Task: estimate the PBE+D3(BJ) result for the neutral S_Mo defect in MoVS3Te in P3m1 (24-atom cell).
Answer: DOS within ~0.4 eV of E_F 0.453 states/eV per atom, spin polarisation of the electronic states near the Fermi level -19.52 %, net magnetic moment of the simulation cell (spin only) 1.991 μB and largest atomic spin magnetic moment 0.442 μB

Task: estimate the PBEsol result for CsKBr2 in R-3m (remark: doubtful: it includes the strain energy of another functional's geometry).
Answer: formation energy -1.87 eV/atom

Q: What does PBE+D3 give for the (11-20) face of Zn2SeTe in R3m (6.2 Å film)?
A: The ionisation energy is 5.31 eV.

Task: estimate the PBEsol result for the neutral H_i defect in PtCoO2 in R-3m (28-atom cell).
Answer: displacement d_max of the most displaced host atom 0.110 angstrom